With HISS, we obtain for interstitial O atom in the vicinity of the a-Al₂O₃/a-SiO₂ interface (2.6 Å into the amorphous Al2O3 from interface 1, bonded to 1 Al + 1 Si at charge +1, bonded to 1 Al + 1 Si at charge -2) (remark: one site in one model; a metastable level in HSE06; the defect moves or rebonds away from this site; the same calculation in HSE06 missed its lab check) a (+1/0) charge transition level above the VBM of amorphous Al₂O₃ of 1.47 eV.
Calculations on a near-interface H_i at the In₀.₅Ga₀.₅As(110)/Al₂O₃ interface (8.0 Å into the In0.5Ga0.5As from interface 2, the lower (110) face of In0.5Ga0.5As against Al2O3, bonded to 1 As at charge +1, bonded to 1 Ga at charge -1) with HSE06 (remark: one site in one model; one charge is only metastable; this method missed its lab check) yield a (+1/-1) charge transition level above the VBM of amorphous Al₂O₃ of 4.07 eV and a thermodynamic transition level (+1/-1), energy below the conduction band minimum of amorphous Al₂O₃ of 1.37 eV.